Computed values

r²SCAN+rVV10 gives monoclinic Hg₂ZnS₃ (#9) a V/N of 23.2 Å3/atom.